Calculated properties

| Crystal | Symmetry | Case | Method | Softest optical mode frequency at q = 0 (negative if unstable) [cm⁻¹] |
|---|---|---|---|---|
| WN2 | P63/mmc | - | PET-OMat-S (machine-learned potential) | 124.5 |
| ScHF | F-43m | - | SevenNet-0 (machine-learned potential) | 49.37 |
| NiCu2Al | F-43m | P = 6 GPa | EAM (force field) | 187.7 |
| Cr3FeAs4 | P2/m | - | PET-OMat-S (machine-learned potential) | -100.2 |
| Ge (germanium) | - | isolated sheet | PET-OMAD-S (machine-learned potential) | -104.2 |
| BaPbSn2O6 | Amm2 | (001) in-plane biaxial strain of +0.5% | PET-OMAD-S+D3(BJ) (machine-learned potential) | -40.62 |
| Sr2HfSnO6 | Fm-3m | - | MACE-MPA-0 (machine-learned potential) | -160.1 |
| TiSi2O6 | C2 | +0.75% biaxial strain in the (001) plane | rigid-ion Morse (force field) | 112.8 |
| LaGa2 | P6/mmm | with the lattice vectors of LaCu2 | DFT (PBEsol) | 64.94 |
| Nb4Al3C6 | P63/mmc | - | MACE-MPA-0 (machine-learned potential) | 40.95 |
| VCoSi | F-43m | +3% uniaxial strain along [001] | AM05 | 293.2 |
| GeSi4C5 | Cm | - | PET-OMat-S (machine-learned potential) | 150.9 |